{"compound": "amorphous InGaZnO4 generated with a cooling rate of 270 K/ps", "system": "O atom (neighbours Zn at 2.00 Å (which has 4 O), Ga at 2.01 Å (5 O), In at 2.06 Å (6 O), In at 2.26 Å (5 O)), quenched sample #3, defects: none, rearranged to lower energy, broadening: 1 eV, energy calibration: measured ZnO peak", "method": "r²SCAN with a full core hole", "remark": "such values missed their lab check; a learned potential made the glass", "onset of the O K-edge absorption (where the cross-section reaches 0.25 Mb) [eV]": 531.80, "centroid of the O K-edge absorption (over 528 to 548 eV) [eV]": 538.82, "peak energy of the O K-edge absorption (1st of 3 peaks) [eV]": 533.3, "peak energy of the O K-edge absorption (2nd of 3 peaks) [eV]": 540.7, "peak energy of the O K-edge absorption (3rd of 3 peaks) [eV]": 545.5}
{"compound": "amorphous In-Ga-Zn-O (In:Ga:Zn = 5:1:3)", "system": "O atom (neighbours Zn at 1.98 Å (which has 4 O), In at 2.08 Å (5 O), In at 2.12 Å (5 O)), defect-free quenched configuration #4, spectral broadening 1 eV, measured ZnO peak used as the energy calibration standard", "method": "LAK with a full core hole on r²SCAN geometries", "remark": "such values missed their lab check; a learned potential made the glass", "onset of the O K-edge absorption (where the cross-section reaches 0.25 Mb) [eV]": 530.94, "centroid of the O K-edge absorption (over 528 to 548 eV) [eV]": 538.06, "peak energy of the O K-edge absorption (1st of 4 peaks) [eV]": 532.9, "peak energy of the O K-edge absorption (2nd of 4 peaks) [eV]": 534.6, "peak energy of the O K-edge absorption (3rd of 4 peaks) [eV]": 538.6, "peak energy of the O K-edge absorption (4th of 4 peaks) [eV]": 544.4}
{"compound": "amorphous In-Zn mixed oxide with a molar In-to-Zn ratio of 1:3", "system": "O atom (neighbours Zn at 1.89 Å (which has 4 O), Zn at 2.02 Å (4 O), In at 2.10 Å (6 O), Zn at 2.14 Å (4 O)), defect-free quenched configuration #1, spectral broadening 1 eV, measured ZnO peak used as the energy calibration standard", "method": "LAK with a full core hole on r²SCAN geometries", "remark": "such values missed their lab check; a learned potential made the glass", "onset of the O K-edge absorption (where the cross-section reaches 0.25 Mb) [eV]": 532.08, "centroid of the O K-edge absorption (over 528 to 548 eV) [eV]": 538.51, "peak energy of the O K-edge absorption (1st of 3 peaks) [eV]": 533.9, "peak energy of the O K-edge absorption (2nd of 3 peaks) [eV]": 537.8, "peak energy of the O K-edge absorption (3rd of 3 peaks) [eV]": 546.5}
{"compound": "amorphous In-Ga-Zn oxide (In:Ga:Zn = 3:1:1)", "system": "O atom (neighbours Ga at 1.80 Å (which has 4 O), In at 2.06 Å (4 O), Zn at 2.06 Å (5 O); 3.22 Å from the defect) at an O vacancy (charge 0; the missing O was bonded to 3 In and 1 Ga; nearest metals Ga at 1.6 Å, In at 1.8 Å, In at 2.4 Å, In at 2.7 Å and In at 3.4 Å), 1 eV broadening, energy scale calibrated to ZnO's measured peak", "method": "LAK with a full core hole on r²SCAN geometries", "remark": "such values missed their lab check; a learned potential made the glass", "onset of the O K-edge absorption (where the cross-section reaches 0.25 Mb) [eV]": 531.52, "centroid of the O K-edge absorption (over 528 to 548 eV) [eV]": 538.62, "peak energy of the O K-edge absorption (1st of 4 peaks) [eV]": 533.7, "peak energy of the O K-edge absorption (2nd of 4 peaks) [eV]": 535.0, "peak energy of the O K-edge absorption (3rd of 4 peaks) [eV]": 540.3, "peak energy of the O K-edge absorption (4th of 4 peaks) [eV]": 542.8}
{"compound": "amorphous In-Ga oxide (In:Ga = 3:1)", "system": "O atom (neighbours Ga at 1.91 Å (which has 5 O), In at 2.09 Å (5 O), In at 2.35 Å (6 O), In at 2.40 Å (6 O); 2.88 Å from the defect) at an O vacancy (charge +2; the missing O was bonded to 2 In and 1 Ga; nearest metals In at 2.1 Å, Ga at 2.4 Å, In at 2.8 Å, In at 3.1 Å and In at 3.5 Å), 1 eV broadening, energy scale calibrated to ZnO's measured peak", "method": "r²SCAN with a full core hole", "remark": "such values missed their lab check; a learned potential made the glass; includes a lasting rearrangement of the glass", "onset of the O K-edge absorption (where the cross-section reaches 0.25 Mb) [eV]": 531.74, "centroid of the O K-edge absorption (over 528 to 548 eV) [eV]": 538.32, "peak energy of the O K-edge absorption (1st of 5 peaks) [eV]": 533.5, "peak energy of the O K-edge absorption (2nd of 5 peaks) [eV]": 535.2, "peak energy of the O K-edge absorption (3rd of 5 peaks) [eV]": 538.5, "peak energy of the O K-edge absorption (4th of 5 peaks) [eV]": 541.9}
{"compound": "amorphous In-Ga-Zn-O (In:Ga:Zn = 5:1:6)", "system": "mean spectrum of 32 random O atoms, defect-free, 1 eV broadening, energy axis calibrated against the measured ZnO peak", "method": "r²SCAN with a full core hole", "remark": "such values missed their lab check; a learned potential made the glass", "onset of the O K-edge absorption (where the cross-section reaches 0.25 Mb) [eV]": 531.66, "centroid of the O K-edge absorption (over 528 to 548 eV) [eV]": 538.42, "peak energy of the O K-edge absorption (the only peak) [eV]": 534.1}
{"compound": "amorphous In-Ga oxide (In:Ga = 1:1)", "system": "O atom (neighbours Ga at 2.02 Å (which has 5 O), In at 2.17 Å (5 O), In at 2.19 Å (6 O), Ga at 2.27 Å (4 O); 2.37 Å from the defect) at an O vacancy (charge 0; the missing O was bonded to 3 In and 1 Ga; nearest metals Ga at 1.8 Å, In at 1.8 Å, In at 2.2 Å, In at 2.5 Å and Ga at 3.3 Å), 1 eV broadening, energy scale calibrated to ZnO's measured peak", "method": "LAK with a full core hole on r²SCAN geometries", "remark": "such values missed their lab check; a learned potential made the glass", "onset of the O K-edge absorption (where the cross-section reaches 0.25 Mb) [eV]": 531.03, "centroid of the O K-edge absorption (over 528 to 548 eV) [eV]": 538.14, "peak energy of the O K-edge absorption (1st of 3 peaks) [eV]": 531.8, "peak energy of the O K-edge absorption (2nd of 3 peaks) [eV]": 534.5, "peak energy of the O K-edge absorption (3rd of 3 peaks) [eV]": 538.5}
{"compound": "amorphous In-Ga-Zn-O (In:Ga:Zn = 1:2:1)", "system": "O atom (neighbours Ga at 1.83 Å (which has 4 O), Zn at 1.96 Å (5 O), In at 2.14 Å (5 O)), defect-free quenched configuration #3, spectral broadening 1 eV, measured ZnO peak used as the energy calibration standard", "method": "LAK with a full core hole on r²SCAN geometries", "remark": "such values missed their lab check; a learned potential made the glass", "onset of the O K-edge absorption (where the cross-section reaches 0.25 Mb) [eV]": 531.99, "centroid of the O K-edge absorption (over 528 to 548 eV) [eV]": 538.51, "peak energy of the O K-edge absorption (1st of 4 peaks) [eV]": 534.1, "peak energy of the O K-edge absorption (2nd of 4 peaks) [eV]": 536.8, "peak energy of the O K-edge absorption (3rd of 4 peaks) [eV]": 539.9, "peak energy of the O K-edge absorption (4th of 4 peaks) [eV]": 542.5}
{"compound": "Ga2O3 in the amorphous phase", "system": "O atom (neighbours Ga at 1.93 Å (which has 4 O), Ga at 1.94 Å (4 O), Ga at 2.07 Å (5 O), Ga at 2.30 Å (5 O)), defect-free quenched configuration #1, spectral broadening 1 eV, measured ZnO peak used as the energy calibration standard", "method": "LAK with a full core hole on r²SCAN geometries", "remark": "such values missed their lab check; a learned potential made the glass", "onset of the O K-edge absorption (where the cross-section reaches 0.25 Mb) [eV]": 532.98, "centroid of the O K-edge absorption (over 528 to 548 eV) [eV]": 538.33, "peak energy of the O K-edge absorption (1st of 2 peaks) [eV]": 534.4, "peak energy of the O K-edge absorption (2nd of 2 peaks) [eV]": 538.9}
{"compound": "amorphous In-Ga-Zn oxide (In:Ga:Zn = 1:3:6)", "system": "O atom (of a hydroxyl; neighbours Zn at 2.03 Å (which has 4 O), Zn at 2.11 Å (5 O), In at 2.28 Å (5 O); H at 1.002 Å; 1.0 Å from the defect) at interstitial H (charge +1; as a hydroxyl; nearest metals Zn at 2.4 Å, Zn at 2.5 Å, Zn at 2.7 Å, Ga at 2.9 Å and In at 2.9 Å), 1 eV broadening, energy scale calibrated to ZnO's measured peak", "method": "r²SCAN with a full core hole", "remark": "such values missed their lab check; a learned potential made the glass", "onset of the O K-edge absorption (where the cross-section reaches 0.25 Mb) [eV]": 533.60, "centroid of the O K-edge absorption (over 528 to 548 eV) [eV]": 539.15, "peak energy of the O K-edge absorption (1st of 3 peaks) [eV]": 536.6, "peak energy of the O K-edge absorption (2nd of 3 peaks) [eV]": 538.7, "peak energy of the O K-edge absorption (3rd of 3 peaks) [eV]": 543.2}
{"compound": "amorphous In-Ga-Zn oxide (In:Ga:Zn = 2:1:1)", "system": "O atom (neighbours Ga at 1.86 Å (which has 4 O), Ga at 1.97 Å (5 O), In at 2.11 Å (6 O); 2.4 Å from the defect) at an O vacancy (charge 0; the missing O was bonded to 2 Ga and 1 Zn; nearest metals Zn at 1.5 Å, Ga at 1.6 Å, Ga at 2.3 Å, Ga at 2.5 Å and Ga at 3.4 Å), 1 eV broadening, energy scale calibrated to ZnO's measured peak", "method": "r²SCAN with half a core hole", "remark": "such values missed their lab check; a learned potential made the glass", "onset of the O K-edge absorption (where the cross-section reaches 0.25 Mb) [eV]": 531.52, "centroid of the O K-edge absorption (over 528 to 548 eV) [eV]": 539.17, "peak energy of the O K-edge absorption (1st of 3 peaks) [eV]": 534.6, "peak energy of the O K-edge absorption (2nd of 3 peaks) [eV]": 541.7, "peak energy of the O K-edge absorption (3rd of 3 peaks) [eV]": 545.3}
{"compound": "amorphous In-Ga-Zn oxide (In:Ga:Zn = 1:3:2)", "system": "O atom (of a hydroxyl; neighbours Zn at 1.97 Å (which has 4 O), In at 2.11 Å (6 O); H at 0.984 Å; 0.98 Å from the defect) at interstitial H (charge +1; as a hydroxyl; nearest metals Zn at 2.5 Å, In at 2.7 Å, Zn at 2.8 Å, Ga at 3.0 Å and Zn at 3.0 Å), 1 eV broadening, energy scale calibrated to ZnO's measured peak", "method": "r²SCAN with a full core hole", "remark": "such values missed their lab check; a learned potential made the glass", "onset of the O K-edge absorption (where the cross-section reaches 0.25 Mb) [eV]": 533.56, "centroid of the O K-edge absorption (over 528 to 548 eV) [eV]": 539.16, "peak energy of the O K-edge absorption (the only peak) [eV]": 538.7}
{"compound": "amorphous In-Ga-Zn oxide (In:Ga:Zn = 1:1:2)", "system": "O atom (neighbours Zn at 1.87 Å (which has 4 O), Zn at 1.92 Å (4 O), In at 2.12 Å (5 O); 3.22 Å from the defect) at an O vacancy (charge +2; the missing O was bonded to 1 In, 1 Ga and 2 Zn; nearest metals Zn at 2.4 Å, Zn at 2.4 Å, Ga at 2.6 Å, Zn at 3.3 Å and Ga at 3.4 Å), 1 eV broadening, energy scale calibrated to ZnO's measured peak", "method": "r²SCAN with a full core hole", "remark": "such values missed their lab check; a learned potential made the glass; includes a lasting rearrangement of the glass", "onset of the O K-edge absorption (where the cross-section reaches 0.25 Mb) [eV]": 531.17, "centroid of the O K-edge absorption (over 528 to 548 eV) [eV]": 538.30, "peak energy of the O K-edge absorption (1st of 3 peaks) [eV]": 534.6, "peak energy of the O K-edge absorption (2nd of 3 peaks) [eV]": 536.1, "peak energy of the O K-edge absorption (3rd of 3 peaks) [eV]": 539.5}